Calculated properties

crystal	symmetry	system	theory	calculated smallest direct gap [eV]
scheelite-type O4RbRe	-	-	HSE	5.820
C14H10N4O4	#2	ε_[100] = -0.8%, uniaxial	r2SCAN0	5.214